{"formula": "HfTiC2(10-10) surface", "sg": "R-3m", "case": "3.6 Å thick", "xc": "PBEsol", "surface energy σ [J/m²]": 3.15}
{"formula": "L11 NiCu", "sg": "R-3m", "case": "(10-10) surface, 3.6 Å film", "xc": "AM05", "remark": "doubtful: it includes the strain energy of another functional's geometry", "surface energy σ [J/m²]": 2.66}
{"formula": "barium tritelluride(100) surface", "sg": "P-42_1m", "case": "11.9 Å thick", "xc": "PBE", "remark": "doubtful: it includes the strain energy of another functional's geometry", "surface energy σ [J/m²]": 0.16}
{"formula": "HfTaC2", "sg": "R-3m", "case": "(11-20) surface, 9.7 Å film", "xc": "PET-OMAD-S (machine-learned potential)", "surface energy σ [J/m²]": 3.71}
{"formula": "In3GaN4(010) surface", "sg": "Cm", "case": "8.7 Å thick", "xc": "PBEsol+D3(BJ)", "remark": "doubtful: it includes the strain energy of another functional's geometry", "surface energy σ [J/m²]": 1.73}
{"formula": "Ga3AlN3P(010) surface", "sg": "Cm", "case": "6.7 Å thick", "xc": "r²SCAN+rVV10", "surface energy σ [J/m²]": 1.11}
{"formula": "TaNbSb2(100) surface", "sg": "Imm2", "case": "7.3 Å thick", "xc": "MACE-MPA-0 (machine-learned potential)", "surface energy σ [J/m²]": 1.37}
{"formula": "AuCuBi(100) surface", "sg": "P4/nmm", "case": "10.5 Å thick", "xc": "PBEsol", "surface energy σ [J/m²]": 0.77}
{"formula": "InGaZnO4", "sg": "R3m", "case": "(11-20) surface, 6.6 Å film", "xc": "PBEsol", "remark": "doubtful: it includes the strain energy of another functional's geometry", "surface energy σ [J/m²]": 1.09}
{"formula": "Rb2PtC2(11-20) surface", "sg": "P-3m1", "case": "11.0 Å thick", "xc": "PET-OMat-S (machine-learned potential)", "surface energy σ [J/m²]": 0.27}
{"formula": "Mg2CdO3", "sg": "P-3m1", "case": "(10-10) surface, 5.4 Å film", "xc": "PBE", "surface energy σ [J/m²]": 2.01}
{"formula": "In2GaAl2P5(11-20) surface", "sg": "R3m", "case": "6.0 Å thick", "xc": "SevenNet-0 (machine-learned potential)", "surface energy σ [J/m²]": 0.63}
{"formula": "PbSn2O3(010) surface", "sg": "P2_1/m", "case": "3.9 Å thick", "xc": "PBEsol", "surface energy σ [J/m²]": 0.45}
{"formula": "CoNiCu", "sg": "P3m1", "case": "(11-20) surface, 4.9 Å film", "xc": "PBE", "remark": "doubtful: it includes the strain energy of another functional's geometry", "surface energy σ [J/m²]": 2.52}
{"formula": "CoTi(110) surface", "sg": "Pm-3m", "case": "12.5 Å thick", "xc": "RPBE", "remark": "doubtful: it includes the strain energy of another functional's geometry", "surface energy σ [J/m²]": 1.72}
{"formula": "Hg2P3Cl", "sg": "C2/c", "case": "(001) surface, 3.7 Å film", "xc": "PBE+D3", "remark": "doubtful: it includes the strain energy of another functional's geometry", "surface energy σ [J/m²]": 0.53}
{"formula": "PdSeS(100) surface", "sg": "Pca2_1", "case": "11.5 Å thick", "xc": "revPBE", "remark": "doubtful: it includes the strain energy of another functional's geometry", "surface energy σ [J/m²]": 0.37}
{"formula": "Ni3Sn2Sb2(001) surface", "sg": "C2/m", "case": "15.4 Å thick", "xc": "PBEsol", "surface energy σ [J/m²]": 0.87}
{"formula": "zinc blende gallium(III) nitride(110) surface", "case": "9.7 Å thick", "xc": "PW91", "remark": "doubtful: it includes the strain energy of another functional's geometry", "surface energy σ [J/m²]": 1.85}
{"formula": "hcp Pd", "sg": "P63/mmc", "case": "(10-10) surface, 11.8 Å film", "xc": "PBEsol", "surface energy σ [J/m²]": 1.71, "experiment": "Pd (fcc, Fm-3m): mean surface energy = 2.1 J/m²"}
{"formula": "monoclinic indium germanate(110) surface", "case": "16.0 Å thick", "xc": "PET-OMat-S (machine-learned potential)", "surface energy σ [J/m²]": 0.80}
{"formula": "SnSi2O6(001) surface", "sg": "C2/c", "case": "10.2 Å thick", "xc": "PBE", "surface energy σ [J/m²]": 1.54}
{"formula": "Zr2Ti3N5", "sg": "C2/m", "case": "(100) surface, 4.5 Å film", "xc": "SevenNet-l3i5 (machine-learned potential)", "surface energy σ [J/m²]": 2.53}
{"formula": "Mg4ZnO5(100) surface", "sg": "C2/m", "case": "8.6 Å thick", "xc": "LDA", "remark": "doubtful: it includes the strain energy of another functional's geometry", "surface energy σ [J/m²]": 3.44}
{"formula": "quartz-type germania(0001) surface", "case": "9.4 Å thick", "xc": "MS2", "remark": "doubtful: it includes the strain energy of another functional's geometry", "surface energy σ [J/m²]": 1.07}
{"formula": "HgZnTe2(11-20) surface", "sg": "R3m", "case": "6.7 Å thick", "xc": "LDA", "surface energy σ [J/m²]": 0.32}
{"formula": "Zr2BC(10-10) surface", "sg": "R-3m", "case": "3.9 Å thick", "xc": "WC", "remark": "doubtful: it includes the strain energy of another functional's geometry", "surface energy σ [J/m²]": 2.75}
{"formula": "Ge3Si2C", "sg": "Imm2", "case": "(100) surface, 7.3 Å film", "xc": "PET-MAD-S 1.6 (machine-learned potential)", "surface energy σ [J/m²]": 1.25}
{"formula": "InSn2(100) surface", "sg": "P2_1", "case": "8.9 Å thick", "xc": "MACE-MPA-0 (machine-learned potential)", "surface energy σ [J/m²]": 0.32}
{"formula": "zirconium orthosilicate(110) surface", "sg": "F-43m", "case": "8.8 Å thick", "xc": "PBE", "remark": "doubtful: it includes the strain energy of another functional's geometry", "surface energy σ [J/m²]": 1.41}
{"formula": "Cd5SeTe4", "sg": "R3m", "case": "(010) surface, 6.8 Å film", "xc": "PBE", "remark": "doubtful: it includes the strain energy of another functional's geometry", "surface energy σ [J/m²]": 0.27}
{"formula": "CsCNO", "sg": "Pnma", "case": "(100) surface, 7.8 Å film", "xc": "MACE-MPA-0 (machine-learned potential)", "surface energy σ [J/m²]": 0.18}